DFT results

In2Al2As3Sb [Pmm2] by GGA-PBEsol -> hole effective mass mh* harmonically averaged over directions 0.077 m0, G_Hill 29.51 GPa, Young's modulus E in the Hill approximation 75.85 GPa, Hill-averaged Poisson ratio 0.285, Vickers hardness (empirical model) 4.456 GPa